Q: What does PBE give for monoclinic SiGeN2O (P21) (+2% (100) biaxial strain)?
A: The theoretical E_g^dir is 3.531 eV.

Task: estimate the PBE+D3(BJ) result for TlGaSeTe (P-6m2).
Answer: mean atomic volume 30.4 Å³ per atom